{"formula": "clean Al(111)", "case": "surface Al atom (bonded to 9 Al, and to Zn of the adsorbate; 0.1 Å above the adsorbate-free surface's top heavy atom; one of 3 alike) beside reacted ZnEt2 (split into C2H5Zn (on Al) and C2H5 (on Al)), coverage 0.91 per nm²", "xc": "PBEsol ΔSCF on r²SCAN+rVV10 geometries", "remark": "its lab check passed, but had no case like this; other products may be lower", "Al 2p3/2 binding energy (referenced to the Fermi level, calibrated to one measured line) [eV]": 72.56, "XPS chemical shift of Al 2p3/2 from the substrate component [eV]": -0.08}
{"formula": "SiBrI2* → SiBrI* + I* on the Si/Ti-terminated C54-TiSi2(131) surface (lattice parameters a < b < c)", "xc": "rev-vdW-DF2", "dTS(Si-I), breaking bond [Å]": 3.19, "modulus of the imaginary harmonic frequency of the transition structure on a rigid slab [cm^-1]": 61, "transition-state net Bader charge of the adsorbate [e]": -0.81, "zero-point energy correction to the forward activation energy [eV]": -0.01}
{"formula": "alpha-quartz SiO2", "case": "Mg_{Si}-F_{O} complex, charge -1, C1 symmetry", "xc": "PBEsol at r²SCAN's lattice", "d(F–Si) at the defect [Å]": 1.619}
{"formula": "gas-phase reaction Te(NEt2)2 → Te(NEt2) + NEt2", "xc": "r²SCAN-D4//PBE0-D3(BJ)", "remark": "not checked against measurements", "ΔH_diss(298 K) of the bond [kJ/mol]": 139.6}
{"formula": "clean (0001) facet of α-Al2O3", "case": "reaction Al(OiPr)* + iPrOH(g) → Al(OiPr)2* + H* (on O) at a top Al atom (originally bonded to 3 O), 1.37 nm² cell", "xc": "ωB97M-V//r²SCAN+rVV10", "remark": "not checked against measurements", "ΔE_rxn for the ligand-uptake step [eV]": -2.78}
{"formula": "reaction Co(iPr-amd)2* + H* → Co(iPr-amd)* + HiPr-amd* on Co/Si-terminated CoSi(100)", "case": "HiPr-amd: N,N'-diisopropylacetamidine, iPr-amd: N,N'-diisopropylacetamidinate", "xc": "harmonic transition-state theory on rev-vdW-DF2", "remark": "this method missed its lab check on barriers; close to its periodic image, so may depend on the cell's size; the barrier may be far too high, as the path may not begin at the reactant's lowest pose", "log10 of the forward rate constant in s⁻¹ at 200 °C, per site at unit coverages": 1.0, "log10 of the forward rate constant in s⁻¹ at 300 °C, per site at unit coverages": 3.1, "log10 of the forward rate constant in s⁻¹ at 400 °C, per site at unit coverages": 4.6, "300 °C reverse rate constant per site at unit coverages, log10(k/s⁻¹)": -1.0}
{"formula": "bixbyite In2O3", "sg": "Ia-3, #206", "case": "O_{i}, charge 0, atom: In with 7 O at 2.16 to 2.24 Å, 2.2 Å from the defect", "xc": "PBEsol ΔSCF on r²SCAN geometries", "remark": "such values missed their lab check, which had only other elements", "In 3d BE shift referenced to the same crystallographic site in the pristine host [eV]": -0.04, "In 3d binding energy minus its site-averaged value in the defect-free lattice [eV]": -0.03}
{"formula": "amorphous In-Ga-Zn-O (In:Ga:Zn = 2:1:3)", "case": "In atom (neighbours O at 2.05, 2.12, 2.13, 2.17 and 2.22 Å; nearest metal Zn at 2.92 Å; 2.35 Å from the defect) at an O vacancy (charge +2; the missing O was bonded to 2 In and 1 Zn; nearest metals Zn at 2.1 Å, In at 2.2 Å, In at 2.3 Å, In at 3.3 Å and Zn at 3.5 Å)", "xc": "HSE06 ΔSCF on r²SCAN geometries", "remark": "not checked against measurements; a learned potential made the glass; without the cell's charged background, about 0.2 eV higher per unit of positive charge", "In 3d BE shift vs. mean In BE of the defect-free film [eV]": -0.06}
{"formula": "amorphous InGaZnO4 cooled from the melt at 270 K/ps", "case": "In atom (neighbours O at 2.03, 2.04, 2.07 and 2.31 Å; nearest metal In at 3.18 Å; 2.18 Å from the defect) at an O vacancy (charge +1; the missing O was bonded to 1 In, 1 Ga and 2 Zn; nearest metals Ga at 1.9 Å, In at 2.2 Å, Zn at 2.4 Å, Zn at 2.6 Å and Ga at 3.4 Å)", "xc": "HSE06 on r²SCAN geometries", "remark": "a learned potential made the glass; this form is never the stable one in HSE06", "s-orbital spin population in the atom's PAW sphere [electrons]": 0.014, "p spin population ρp inside the atom's PAW sphere [electrons]": 0.013, "d spin density integrated over the atom's PAW sphere [electrons]": 0.006}
{"formula": "bare TiN(100) slab", "case": "reaction [C4H9O3P]H* + Ru(EtCp)2 → [C4H9O3P]Ru(EtCp)* + EtCpH (Ru(EtCp)2 = bis(ethylcyclopentadienyl)ruthenium) at a full inhibitor layer of butylphosphonic acid (bound by BuPO3H2 → PC4H10O3* + ½ H2; 5.6 per nm²), 1.78 nm² cell", "xc": "r²SCAN+rVV10", "remark": "not checked against measurements; from a constrained structure, not a true saddle; its electronic state is in doubt", "Ea from the adsorbed state [eV]": 9.31}
{"formula": "NaTl", "sg": "P63/mmc, #194", "case": "r2SCAN structure", "xc": "LAK + Boltzmann transport with a constant mean free path", "remark": "not checked against measurements", "relative resistivity change in a transverse magnetic field (orbital effect, averaged over three axes, B times mean free path of 100 T nm) [%]": 3.3, "relative resistivity change in a transverse magnetic field (orbital effect, averaged over three axes, B times mean free path of 1000 T nm) [%]": 96, "relative resistivity change from orbital motion in a longitudinal magnetic field, averaged over three axes at Bℓ = 100 T nm [%]": 0.68, "relative resistivity change from orbital motion in a longitudinal magnetic field, averaged over three axes at Bℓ = 1000 T nm [%]": 7.3}
{"formula": "Th3P4-type La3Te4", "case": "r2SCAN structure", "xc": "DFT (r2SCAN)", "remark": "without dispersion, so weakly bound layers or chains may lie too far apart", "specific Sharvin conductance, (001) plane [×10¹⁵ S/m²]": 0.247, "specific Sharvin conductance, (110) plane [×10¹⁵ S/m²]": 0.251, "specific Sharvin conductance, (111) plane [×10¹⁵ S/m²]": 0.263}